Computed values

monoclinic HfO2 in P21/c, C on O's site next to La on Hf's site, charge +2, spin 1/2, on the O site with 3 Hf at a mean 2.08 Å, about C1 symmetry, nucleus: O with 3 Hf at 2.05 to 2.21 Å and 1 La at 2.44 Å, 2.94 Å from the atom with the most spin
functional: r2SCAN on HSE06 geometries
remark: in a test radical the isotropic part was over 25% off the all-electron value
isotropic part of the ¹⁷O hyperfine tensor: -9.78 MHz
¹⁷O dipolar hyperfine coupling T (A∥ = a$_{iso}$ + 2T): -3.49 MHz

HfZrO4 in Pc, Al on Zr's site next to Ti on Hf's site, polar orthorhombic phase, Hf and Zr in alternate (001) planes, charge 0, spin 1/2, about C1 symmetry, nucleus: O with 1 Al at 1.97 Å, 1 Hf at 2.31 Å and 1 Zr at 2.46 Å, with the most spin
functional: DD-PBE0 on HSE06 geometries
remark: a lower, rearranged state exists
isotropic part of the ¹⁷O hyperfine tensor: -47.1 MHz
¹⁷O dipolar hyperfine coupling T (A∥ = a$_{iso}$ + 2T): -123 MHz
¹⁷O quadrupolar coupling constant C$_Q$: -13.2 MHz
spin density integrated over the atom's Voronoi cell: 0.820 electrons